{"formula": "BaSr3S4", "sg": "P4/mmm", "case": "(110) surface, 9.1 Å film", "xc": "PBEsol+D3(BJ)", "electron affinity [eV]": 1.66}
{"formula": "hexagonal AmCl₃", "sg": "P6₃/m, No. 176", "case": "(101̄0) face, 12.7 Å film", "xc": "hybrid DFT (HSE06)", "remark": "doubtful", "electron affinity [eV]": 5.50}
{"formula": "tetragonal K₂NiO₂", "sg": "I4/mmm, No. 139", "case": "(110) face, 11.1 Å film", "xc": "HISS", "electron affinity [eV]": 0.90}
{"formula": "rhombohedral Pb₃Sn₂Se₂Te₃", "sg": "R3m, No. 160", "case": "(112̄0) face, 6.6 Å film", "xc": "DFT (r2SCAN)", "electron affinity [eV]": 3.92}